Simulation summary

We ran RPBE on r²SCAN geometries on copper diffusing by the vacancy mechanism in NbAl3 (space group I4/mmm) (substituting for Al, as a complex with a vacant Al site) (remark: not checked against measurements; activation energies built on it missed their lab check) and found that its barrier to migration parallel to the (001) plane is 1.38 eV, its upper limit on the migration energy for diffusion in all three dimensions is 1.41 eV and its highest saddle-point energy for solute jumps, relative to the most stable solute–vacancy pair is 1.38 eV.